Computed values

## zinc nickel iron oxide (ZnNi3Fe2O8) (Cm), temperature: 800
PET-OMat, by classical dynamics at 300 K results
linear thermal expansion coefficient at room temperature from molecular dynamics with a universal interatomic potential: 10.2 ×10⁻⁶ K⁻¹

## TiSi5O12 (I-4), temperature: 1200
PET-MAD, by classical dynamics at 300 K results
linear thermal expansion coefficient at room temperature from molecular dynamics with a universal interatomic potential: -8.6 ×10⁻⁶ K⁻¹

## lithium hexafluoromanganate(IV) (P6_222), temperature: 800
PET-OMat, by classical dynamics at 300 K results
linear thermal expansion coefficient at room temperature from molecular dynamics with a universal interatomic potential: 1.4 ×10⁻⁶ K⁻¹

## Na4SnO3 (Cc), temperature: 1200
PET-MAD, by classical dynamics at 300 K results
linear thermal expansion coefficient at room temperature from molecular dynamics with a universal interatomic potential: 25.2 ×10⁻⁶ K⁻¹